According to PBEsol on HSE06 geometries, the point defect Ti_Si in β-silicon nitride (charge -1, spin 1/2, about Cs symmetry, nucleus: Si with 4 N at 1.67 to 1.74 Å, 2.99 Å from the atom with the most spin, mean of 2 alike) has an integrated spin magnetization in the atom's Voronoi volume of 0.011 electrons.
According to hybrid DFT (HSE06), the point defect Ge_Hf in monoclinic HZO [Pc, No. 7] (polar orthorhombic phase, Hf and Zr in alternate (001) planes, charge -1, spin 1/2, about C1 symmetry, nucleus: Hf with 7 O at 2.07 to 2.26 Å, 3.49 Å from the atom with the most spin) (remark: this charge is never the stable one) has an integrated spin magnetization in the atom's Voronoi volume of 0.007 electrons and a d-orbital spin population in the atom's PAW sphere of 0.006 electrons.
At the DD-PBE0 on HSE06 geometries level, Cu on Zr's site in monoclinic ZrO2 [P21/c] (charge +1, spin 1, about C1 symmetry, nucleus: Zr with 7 O at 2.04 to 2.36 Å, 2.36 Å from the atom with the most spin) (remark: a lower, rearranged state exists) shows an integrated spin magnetization in the atom's Voronoi volume of -0.016 electrons.
According to DD-PBE0 on HSE06 geometries, the point defect P_i in cubic indium(III) phosphide [F-43m, No. 216] (charge 0, spin 1/2, about Cs symmetry, nucleus: In with 5 P at 2.53 to 2.93 Å, 2.93 Å from the atom with the most spin, mean of 2 alike) has an integrated spin magnetization in the atom's Voronoi volume of 0.016 electrons.